Calculated properties

Crystal & Symmetry & Case & Theory & Remark & Calculated band gap [eV] & lab value \\
\hline
Pd2PtCo3O6 & C2/m & +1.5% biaxial strain in the (010) plane & PW91 & - & 0.0 & - \\
monoclinic calcium zirconium nickel germanide (CaZrNi$_{4}$Ge$_{4}$) & #12 & (100) in-plane biaxial strain of -0.5% & DFT-PBEsol & - & 0.0 & - \\
2H-SiC & P63mc & started as wurtzite & DFT-HSE06 & - & 3.2 & band gap 3.3 eV (2H) \\
tetragonal ordered MgGe$_{0.5}$Si$_{0.5}$N$_{2}$ & #82 & under 10 GPa & HSE06@PBE & - & 4.8 & - \\
rhombohedral Al$_{2}$PBr & #166 & - & DFT-PBE & - & 0.0 & - \\
trigonal ordered Sn$_{0.8}$Ge$_{0.2}$SSe & #156 & - & PBE+D3(BJ) & doubtful: the gap is so narrow that the bands may be crossed or inverted & 0.1 & - \\
L11 NiCu & R-3m & - & rev-vdW-DF2 & - & 0.0 & - \\
SnSb$_{2}$Te$_{4}$ & - & free-standing 2D crystal, +6% in-plane uniaxial strain perpendicular to the shortest lattice vector & PBE0@PBE & - & 0.9 & - \\